First-principles data

formula & space group & method & volume [Å³/atom] \\
\hline
CaAu & Cmcm, No. 63 & r2SCAN & 25.2 \\
Hf2GaN & P6_3/mmc, No. 194 & HSE06 & 15.5 \\
BiGa3(NO2)4(NO3)16 & I-4, No. 82 & HSE06+D3 & 13.5 \\
Cd6MnO8 & Fm-3m, No. 225 & r2SCAN & 13.2 \\
Bi3TeSe3 & P2_1/m, No. 11 & r2SCAN+rVV10 & 32.3 \\
MgPdZn2 & Fm-3m, No. 225 & r2SCAN+rVV10 & 14.7 \\
Nb4AlC3 & P63/mmc & PBEsol & 12.7 \\
Ge2P2S6 & R-3, No. 148 & r2SCAN+rVV10 & 22.2 \\